Calculated properties

Crystal  System  Theory  Remark  Indium 3d core-level binding energy minus its mean value in the film without defects [eV]
amorphous ternary oxide containing indium and zinc in a mole ratio of 1 to 1  In atom (with a share of the trapped electrons; neighbours O at 2.15, 2.19 and 2.26 Å; nearest metal In at 2.97 Å; 1.96 Å from the defect) at an O vacancy (charge 0; the missing O was bonded to 3 In and 1 Zn; nearest metals In at 2.0 Å, In at 2.4 Å, Zn at 2.6 Å, In at 2.8 Å and Zn at 3.4 Å)  HSE06 ΔSCF on r²SCAN geometries  not checked against measurements; a learned potential made the glass  -0.21